Calculated properties

Formula  Symmetry  Case  Theory  Remark  Si-29 contact hyperfine constant [MHz]  Silicon-29 dipolar hyperfine coupling constant (A∥ − A_iso)/2 [MHz]
diamond cubic Si  Fd-3m  S on Si's site next to a vacancy of Si, charge -1, spin 1/2, about Cs symmetry, nucleus: Si with 3 Si at 2.36 to 2.43 Å, with the most spin, mean of 2 alike  DD-PBE0 on HSE06 geometries  sensitive to the k-mesh; rough, as it's sensitive to the k-mesh; the isotropic part lacks core polarization  -465  -17.7
4H-SiC  P63mc  F on C's site next to interstitial F, 4H polytype, charge +1, spin 1/2, on the quasi-cubic site of C, about C1 symmetry, nucleus: Si with 1 F at 1.76 Å and 3 C at 1.83 to 1.85 Å, 3.64 Å from the atom with the most spin  r²SCAN on HSE06 geometries  probably depends on the cell's size; the isotropic part lacks core polarization  -36.8  -12.7
α-quartz SiO2  P3221  C on Si's site next to interstitial H, charge 0, spin 1/2, about C1 symmetry, nucleus: Si with 4 O at 1.60 to 1.61 Å, 2.93 Å from the atom with the most spin  DD-PBE0 on HSE06 geometries  this charge is never the stable one; the isotropic part lacks core polarization  -12.0  -2.14
β-Si3N4  -  Ta in an interstitial position, charge +3, spin 1, about S6 symmetry, nucleus: Si with 4 N at 1.71 to 1.80 Å, 3.48 Å from the atom with the most spin, mean of 6 alike  PBEsol on HSE06 geometries  the isotropic part lacks core polarization  -10.1  -0.65